{"compound": "InGaZnO4 (amorphous, quench rate = 270 K/ps)", "system": "In atom (bonded to 6 O; to 5 O without the defect; 3.84 Å from the defect) at an O vacancy holding two H (charge 0; as two H on metals; the missing O was bonded to 2 In and 1 Ga; nearest metals Ga at 1.8 Å, In at 2.3 Å, Zn at 2.8 Å, In at 2.9 Å and Zn at 3.5 Å)", "method": "LAK on r²SCAN geometries", "remark": "such values missed their lab check, which had only other elements; a learned potential made the glass; includes a lasting rearrangement of the glass", "C_Q(¹¹⁵In) [MHz]": 194}